RPBE gives CSi3 (R3m) a computed band gap of 0.00 eV.